{"formula": "P on Se's site beside P on Se's site in the same plane in free-standing monolayer 2H-WSe2", "xc": "dielectric-dependent range-separated hybrid r2SCAN", "remark": "a charge is only barely stable", "most stable charge state for EF at midgap [e]": -1, "maximum stable defect charge q_max [e]": 1, "most negative thermodynamically stable charge [e]": -2}
{"formula": "non-crystalline Al2O3 carrying 7.2 OH per nm² of surface", "case": "surface Al atom (bonded to 4 O, and to N of the adsorbate; 1.8 Å below the adsorbate-free surface's top heavy atom) beside intact adsorbed Zr(NMe2)4, θ = 0.45 nm⁻²", "xc": "PBEsol ΔSCF on r2SCAN+rVV10 geometries", "remark": "its lab check passed, but had no case like this; one small patch, and a learned potential made the glass; the surface is metastable, as it has a lower form; its calibration, in a metal, may not carry over; at best metastable, as a reacted form is lower", "Al 2p3/2 BE (vs. E_vac of the adsorbate-free surface, one-point calibration to experiment) [eV]": 79.10}
{"formula": "α-cristobalite SiO2(101) with a single-silanol density of 4.9 nm⁻²", "case": "band of the antisymmetric deformation of CH3 bonded to In (4 modes per cell) at the reacting site after the step O-SiMe3* + InMe3 → O-InMe2* + SiMe4 (earlier: SiMe3(NMe2) binds at O-H and loses NMe2 as HNMe2), 1.6 nm² supercell", "xc": "rev-vdW-DF2", "remark": "not checked against measurements; the product may have lower forms", "IR intensity per cell from the dynamic dipole normal to the surface [km/mol]": 2.0}
{"formula": "amorphous In-Ga oxide (In:Ga = 1:2)", "case": "Ga atom (bonded to 5 O; 3.36 Å from the defect) at interstitial H (charge -1; as H on metal; nearest metals Ga at 1.6 Å, Ga at 2.2 Å, Ga at 2.6 Å, In at 2.8 Å and Ga at 3.1 Å)", "xc": "HSE06 on r2SCAN geometries", "remark": "such values missed their lab check; a learned potential made the glass; usually not the lowest form at this charge", "gallium-71 quadrupolar coupling C_Q [MHz]": 21.5}